According to transition-state theory on r²SCAN+rVV10, the reaction MoO2Cl2 → MoO2Cl* + Cl* at a full inhibitor layer of benzaldehyde (bound by benzaldehyde → benzaldehyde*; 2.2 per nm²) on clean TiN(100) surface (cell footprint 1.78 nm², gas pressure set to 10 Pa) (remark: not checked against measurements; from a constrained structure, not a true saddle; its electronic state is in doubt; other bonds change too; the inhibitors move aside, over an unknown barrier; with estimated vibrations) has a log10(k_rev/s⁻¹) at 400 °C of 6.2.